Formula & Space group & System & Functional & e²Qq/h of ¹¹⁵In [MHz] & ∫(ρ↑ − ρ↓) dV over the atom's Voronoi cell [electrons] \\
\hline
InGaZnO4 & P2/m & antisite Zn on the Ga sublattice, Ga and Zn ordered in rows, charge 0, spin 1/2, about Cs symmetry, nucleus: In with 6 O at 2.15 to 2.25 Å, 3.15 Å from the atom with the most spin & DD-PBE0 on HSE06 geometries & 193 & -0.002 \\
bixbyite In2O3 & - & Mg incorporated on the In sublattice complexed with a missing O atom, charge +2, spin 1/2, on the In site with 6 O at a mean 2.19 Å, about C1 symmetry, nucleus: In with 6 O at 2.15 to 2.26 Å, 2.26 Å from the atom with the most spin & DD-PBE0 on HSE06 geometries & 144 & -0.004 \\